We ran r2SCAN on an O atom (neighbours Ga at 1.80 Å (which has 5 O), Zn at 1.94 Å (4 O), Zn at 1.95 Å (4 O); H at 2.22 Å; 2.22 Å from the defect) at interstitial H (charge 0; as H on metal; nearest metals Zn at 2.0 Å, Zn at 2.1 Å, Ga at 2.8 Å, Zn at 2.9 Å and Ga at 3.0 Å) in amorphous 2:2:1 indium-gallium-zinc oxide (remark: a learned potential made the glass; this form is never the stable one in HSE06) and found that its isotropic ¹⁷O hyperfine constant a_iso is -41.1 MHz, its ¹⁷O hyperfine coupling Axx (smallest-magnitude principal value) is -21.2 MHz, its principal ¹⁷O HFCC (middle in magnitude) is -21.7 MHz and its ¹⁷O hyperfine coupling Azz (largest-magnitude principal value) is -80.2 MHz.

When an O atom (neighbours In at 2.12 Å (which has 4 O), In at 2.23 Å (4 O), In at 2.25 Å (6 O), In at 2.33 Å (6 O); 2.53 Å from the defect) at an O vacancy (charge +1; the missing O was bonded to 3 In and 1 Zn; nearest metals In at 1.7 Å, Zn at 2.4 Å, In at 2.7 Å, In at 2.9 Å and In at 2.9 Å) in amorphous In-Zn-O with In:Zn = 5:1 is calculated with LAK on r2SCAN geometries (remark: not checked against measurements; a learned potential made the glass; it may ionize in a larger cell; this form is never the stable one in HSE06), the isotropic ¹⁷O hyperfine constant a_iso is -67.7 MHz, the ¹⁷O hyperfine coupling Axx (smallest-magnitude principal value) is -58.9 MHz, the principal ¹⁷O HFCC (middle in magnitude) is -59.2 MHz and the ¹⁷O hyperfine coupling Azz (largest-magnitude principal value) is -85.1 MHz.

We ran LAK on r2SCAN geometries on an O atom (neighbours Zn at 1.95 Å (which has 4 O), Zn at 1.97 Å (4 O), In at 2.19 Å (6 O), In at 2.30 Å (6 O); 2.44 Å from the defect) at interstitial H (charge 0; as H on metal; nearest metals Zn at 1.7 Å, In at 2.4 Å, Zn at 2.8 Å, In at 2.9 Å and Zn at 3.1 Å) in amorphous In-Zn-O with In:Zn = 1:2 (remark: a learned potential made the glass; the structure isn't a minimum in HSE06; this form is never the stable one in HSE06) and found that its isotropic ¹⁷O hyperfine constant a_iso is -42.6 MHz, its ¹⁷O hyperfine coupling Axx (smallest-magnitude principal value) is -14.6 MHz, its principal ¹⁷O HFCC (middle in magnitude) is -15.1 MHz and its ¹⁷O hyperfine coupling Azz (largest-magnitude principal value) is -98.2 MHz.

We ran LAK on r2SCAN geometries on an O atom (neighbours Ga at 1.86 Å (which has 4 O), In at 2.08 Å (3 O), In at 2.10 Å (4 O); 3.23 Å from the defect) at an O vacancy holding one H (charge 0; as H on metal; the missing O was bonded to 3 In; nearest metals In at 2.1 Å, In at 2.1 Å, In at 3.1 Å, In at 3.7 Å and Ga at 3.7 Å) in amorphous 10:1:1 indium-gallium-zinc oxide (remark: not checked against measurements; a learned potential made the glass; it may ionize in a larger cell; this form is never the stable one in HSE06) and found that its isotropic ¹⁷O hyperfine constant a_iso is -75.1 MHz, its ¹⁷O hyperfine coupling Axx (smallest-magnitude principal value) is -68.0 MHz, its principal ¹⁷O HFCC (middle in magnitude) is -68.3 MHz and its ¹⁷O hyperfine coupling Azz (largest-magnitude principal value) is -88.8 MHz.

We ran LAK on r2SCAN geometries on an O atom (neighbours Ga at 1.81 Å (which has 4 O), Ga at 1.82 Å (3 O); 3.04 Å from the defect) at an O vacancy holding one H (charge 0; as H on metal; the missing O was bonded to 1 Ga and 3 Zn; nearest metals Zn at 1.4 Å, Ga at 1.8 Å, Ga at 3.2 Å, Zn at 3.4 Å and Ga at 3.6 Å) in amorphous 1:3:2 indium-gallium-zinc oxide (remark: not checked against measurements; a learned potential made the glass; this form is never the stable one in HSE06) and found that its isotropic ¹⁷O hyperfine constant a_iso is -15.0 MHz, its ¹⁷O hyperfine coupling Axx (smallest-magnitude principal value) is -5.0 MHz, its principal ¹⁷O HFCC (middle in magnitude) is -5.1 MHz and its ¹⁷O hyperfine coupling Azz (largest-magnitude principal value) is -34.9 MHz.

When an O atom (neighbours Ga at 1.90 Å (which has 4 O), Zn at 2.09 Å (4 O), In at 2.14 Å (4 O), In at 2.58 Å (6 O); 4.12 Å from the defect) at an O vacancy holding one H (charge 0; as H on metal; the missing O was bonded to 1 In, 1 Ga and 1 Zn; nearest metals Zn at 1.8 Å, In at 2.4 Å, Ga at 2.8 Å, In at 3.2 Å and Zn at 3.4 Å) in a-InGaZnO4 at a low density of 5.53 g/cm³ is calculated with r2SCAN (remark: not checked against measurements; a learned potential made the glass; it may ionize in a larger cell; this form is never the stable one in HSE06), the isotropic ¹⁷O hyperfine constant a_iso is -68.9 MHz, the ¹⁷O hyperfine coupling Axx (smallest-magnitude principal value) is -60.3 MHz, the principal ¹⁷O HFCC (middle in magnitude) is -60.5 MHz and the ¹⁷O hyperfine coupling Azz (largest-magnitude principal value) is -85.9 MHz.

We ran LAK on r2SCAN geometries on an O atom (neighbours Ga at 1.81 Å (which has 3 O), Ga at 1.83 Å (3 O), Zn at 2.04 Å (4 O); 2.63 Å from the defect) at an O vacancy holding one H (charge 0; as H on metal; the missing O was bonded to 1 Ga and 3 Zn; nearest metals Ga at 1.8 Å, Zn at 1.9 Å, Zn at 2.2 Å, Zn at 2.7 Å and Zn at 3.3 Å) in amorphous 1:3:6 indium-gallium-zinc oxide (remark: not checked against measurements; a learned potential made the glass; this form is never the stable one in HSE06) and found that its isotropic ¹⁷O hyperfine constant a_iso is -40.7 MHz, its ¹⁷O hyperfine coupling Axx (smallest-magnitude principal value) is -29.2 MHz, its principal ¹⁷O HFCC (middle in magnitude) is -29.3 MHz and its ¹⁷O hyperfine coupling Azz (largest-magnitude principal value) is -63.7 MHz.

We ran LAK on r2SCAN geometries on an O atom (neighbours Ga at 1.85 Å (which has 4 O), Ga at 1.90 Å (4 O), Ga at 1.96 Å (5 O); 2.46 Å from the defect) at an O vacancy holding two H (charge +1; as two H on metals; the missing O was bonded to 1 In and 3 Ga; nearest metals Ga at 2.1 Å, Ga at 2.3 Å, In at 2.3 Å, Ga at 2.9 Å and In at 3.6 Å) in amorphous In-Ga-O with In:Ga = 1:5 (remark: a learned potential made the glass; the structure isn't a minimum in HSE06; this form is never the stable one in HSE06) and found that its isotropic ¹⁷O hyperfine constant a_iso is -26.9 MHz, its ¹⁷O hyperfine coupling Axx (smallest-magnitude principal value) is -12.9 MHz, its principal ¹⁷O HFCC (middle in magnitude) is -13.5 MHz and its ¹⁷O hyperfine coupling Azz (largest-magnitude principal value) is -54.3 MHz.

We ran r2SCAN on an O atom (neighbours Ga at 1.83 Å (which has 4 O), Ga at 1.84 Å (3 O), Zn at 1.95 Å (4 O); 2.42 Å from the defect) at an O vacancy (charge +1; the missing O was bonded to 2 In and 1 Ga; nearest metals Ga at 1.8 Å, In at 2.5 Å, In at 2.5 Å, Zn at 2.9 Å and Ga at 3.0 Å) in amorphous 2:3:1 indium-gallium-zinc oxide (remark: not checked against measurements; a learned potential made the glass; it may ionize in a larger cell; this form is never the stable one in HSE06) and found that its isotropic ¹⁷O hyperfine constant a_iso is -104 MHz, its ¹⁷O hyperfine coupling Axx (smallest-magnitude principal value) is -95.0 MHz, its principal ¹⁷O HFCC (middle in magnitude) is -96.0 MHz and its ¹⁷O hyperfine coupling Azz (largest-magnitude principal value) is -123 MHz.

We ran LAK on r2SCAN geometries on an O atom (neighbours Ga at 1.81 Å (which has 3 O), Ga at 2.08 Å (5 O), In at 2.28 Å (6 O), In at 2.62 Å (6 O); 2.88 Å from the defect) at an O vacancy (charge +1; the missing O was bonded to 2 In and 1 Ga; nearest metals Ga at 1.8 Å, In at 2.2 Å, In at 2.6 Å, In at 3.2 Å and In at 3.4 Å) in amorphous In-Ga oxide (In:Ga = 2:1) (remark: not checked against measurements; a learned potential made the glass; it may ionize in a larger cell; this form is never the stable one in HSE06) and found that its isotropic ¹⁷O hyperfine constant a_iso is -41.6 MHz, its ¹⁷O hyperfine coupling Axx (smallest-magnitude principal value) is -30.6 MHz, its principal ¹⁷O HFCC (middle in magnitude) is -31.0 MHz and its ¹⁷O hyperfine coupling Azz (largest-magnitude principal value) is -63.2 MHz.

When an O atom (neighbours Ga at 1.78 Å (which has 3 O), Ga at 1.92 Å (5 O), Ga at 1.94 Å (5 O); 3.02 Å from the defect) at an O vacancy holding one H (charge 0; as H on metal; the missing O was bonded to 3 Ga; nearest metals Ga at 1.1 Å, Ga at 1.8 Å, Ga at 3.0 Å, Ga at 3.5 Å and Ga at 3.7 Å) in amorphous Ga2O3 is calculated with HSE06 on r2SCAN geometries (remark: not checked against measurements; a learned potential made the glass; this form is never the stable one in HSE06), the isotropic ¹⁷O hyperfine constant a_iso is -43.0 MHz, the ¹⁷O hyperfine coupling Axx (smallest-magnitude principal value) is -29.6 MHz, the principal ¹⁷O HFCC (middle in magnitude) is -29.7 MHz and the ¹⁷O hyperfine coupling Azz (largest-magnitude principal value) is -69.6 MHz.

When an O atom (neighbours Ga at 1.87 Å (which has 3 O), Zn at 1.96 Å (4 O), Zn at 2.08 Å (4 O), In at 2.18 Å (6 O); 2.85 Å from the defect) at an O vacancy (charge +1; the missing O was bonded to 3 Ga; nearest metals Ga at 1.8 Å, Ga at 1.9 Å, Ga at 2.1 Å, Zn at 2.7 Å and Ga at 3.6 Å) in amorphous 1:2:1 indium-gallium-zinc oxide is calculated with LAK on r2SCAN geometries (remark: not checked against measurements; a learned potential made the glass; this form is never the stable one in HSE06), the isotropic ¹⁷O hyperfine constant a_iso is -60.4 MHz, the ¹⁷O hyperfine coupling Axx (smallest-magnitude principal value) is -49.2 MHz, the principal ¹⁷O HFCC (middle in magnitude) is -49.3 MHz and the ¹⁷O hyperfine coupling Azz (largest-magnitude principal value) is -82.6 MHz.

We ran LAK on r2SCAN geometries on an O atom (neighbours Ga at 1.82 Å (which has 3 O), Zn at 1.91 Å (4 O), Zn at 1.92 Å (4 O); 2.76 Å from the defect) at an O vacancy (charge +1; the missing O was bonded to 2 Ga and 1 Zn; nearest metals Ga at 1.8 Å, Ga at 2.0 Å, Zn at 2.6 Å, Zn at 3.0 Å and Zn at 3.4 Å) in amorphous Ga-Zn-O with Ga:Zn = 1:5 (remark: not checked against measurements; a learned potential made the glass; this form is never the stable one in HSE06) and found that its isotropic ¹⁷O hyperfine constant a_iso is -61.3 MHz, its ¹⁷O hyperfine coupling Axx (smallest-magnitude principal value) is -47.5 MHz, its principal ¹⁷O HFCC (middle in magnitude) is -47.7 MHz and its ¹⁷O hyperfine coupling Azz (largest-magnitude principal value) is -88.6 MHz.

When an O atom (neighbours Zn at 2.12 Å (which has 5 O), In at 2.13 Å (4 O), In at 2.15 Å (4 O); 2.11 Å from the defect) at an O vacancy (charge +1; the missing O was bonded to 2 In and 2 Zn; nearest metals Zn at 2.0 Å, In at 2.0 Å, In at 2.1 Å, Zn at 2.2 Å and Zn at 3.1 Å) in amorphous 5:1:6 indium-gallium-zinc oxide is calculated with HSE06 on r2SCAN geometries (remark: not checked against measurements; a learned potential made the glass; it may ionize in a larger cell; this form is never the stable one in HSE06), the isotropic ¹⁷O hyperfine constant a_iso is -57.5 MHz, the ¹⁷O hyperfine coupling Axx (smallest-magnitude principal value) is -42.3 MHz, the principal ¹⁷O HFCC (middle in magnitude) is -43.0 MHz and the ¹⁷O hyperfine coupling Azz (largest-magnitude principal value) is -87.0 MHz.

When an O atom (neighbours Ga at 1.81 Å (which has 4 O), Zn at 1.95 Å (4 O), In at 2.06 Å (4 O); 2.77 Å from the defect) at an O vacancy holding one H (charge 0; as H on metal; the missing O was bonded to 2 Ga and 1 Zn; nearest metals In at 1.9 Å, Zn at 2.2 Å, Ga at 2.7 Å, In at 3.0 Å and Ga at 3.1 Å) in amorphous In-Ga-Zn oxide (In:Ga:Zn = 1:1:2) is calculated with LAK on r2SCAN geometries (remark: not checked against measurements; a learned potential made the glass; it may ionize in a larger cell; this form is never the stable one in HSE06), the isotropic ¹⁷O hyperfine constant a_iso is -70.6 MHz, the ¹⁷O hyperfine coupling Axx (smallest-magnitude principal value) is -57.1 MHz, the principal ¹⁷O HFCC (middle in magnitude) is -57.2 MHz and the ¹⁷O hyperfine coupling Azz (largest-magnitude principal value) is -97.3 MHz.

When an O atom (neighbours Ga at 1.90 Å (which has 4 O), Ga at 1.93 Å (4 O), Zn at 1.99 Å (3 O), Zn at 2.20 Å (4 O); 2.45 Å from the defect) at an O vacancy holding two H (charge +1; as two H on metals; the missing O was bonded to 2 Ga and 1 Zn; nearest metals Ga at 2.0 Å, Zn at 2.0 Å, Ga at 2.4 Å, Zn at 3.1 Å and Ga at 3.2 Å) in amorphous Ga-Zn-O with Ga:Zn = 1:1 is calculated with LAK on r2SCAN geometries (remark: a learned potential made the glass; the structure isn't a minimum in HSE06; this form is never the stable one in HSE06), the isotropic ¹⁷O hyperfine constant a_iso is -48.0 MHz, the ¹⁷O hyperfine coupling Axx (smallest-magnitude principal value) is -39.4 MHz, the principal ¹⁷O HFCC (middle in magnitude) is -39.5 MHz and the ¹⁷O hyperfine coupling Azz (largest-magnitude principal value) is -65.2 MHz.